Simulation summary

| formula | system | theory | remark | result |
|---|---|---|---|---|
| bare Rh(111) | surface Rh atom (bonded to 9 Rh, and to Cl of the adsorbate; level with the adsorbate-free surface's top heavy atom; one of 4 alike) beside intact adsorbed WOCl4, coverage 1.01 per nm² | r2SCAN on r2SCAN+rVV10 geometries | partly dissociated, with a bond stretched by over 18%; at best metastable, as a reacted form is lower | Rh Bader charge (ground state) 0.07 e; Bader charge on Rh in the core-hole state, including the charge of the hole -0.06 e; peak-to-peak variation of the initial-state rhodium 3d5/2 shift among like atoms 0.06 eV |
| alpha-alumina | complex of a Ca-on-Al substitution and a Zr-on-Al substitution, charge +2, spin 1, about C1 symmetry, nucleus: Al with 6 O at 1.80 to 2.19 Å, 2.19 Å from the atom with the most spin | DD-PBE0 on HSE06 geometries | - | ²⁷Al quadrupolar coupling constant -6.52 MHz; Voronoi atomic spin population ρ -0.008 electrons |
| vacancy-compensated In-doped Pca2₁ ZrO₂, In on 6.25% of cation sites and vacancies on 1.56% of O sites | clamped to the polar phase's (111) plane at 0% biaxial strain, in its own lowest orientation, one quasi-random Zr30In2O63 cell | r2SCAN+rVV10 | - | cell volume normalized per cation site 34.07 Å^3; mean in-plane stress (tensile positive) 0.1 GPa |
| amorphous In-Ga-Zn oxide (In:Ga:Zn = 2:1:3) | O atom (bonded to 4 Zn; 2.91 Å from the defect) at an O vacancy (charge 0; the missing O was bonded to 1 In, 1 Ga and 2 Zn; nearest metals Zn at 1.6 Å, Zn at 1.6 Å, In at 2.0 Å, Ga at 2.3 Å and Zn at 3.3 Å) | DFT-r2SCAN | not checked against measurements; a learned potential made the glass; with the core hole its sign may differ | initial-state chemical shift of the O 1s binding energy from its mean in the defect-free film 0.06 eV; O 1s binding energy shift without final-state effects, relative to the same atom in the absence of the defect 0.27 eV |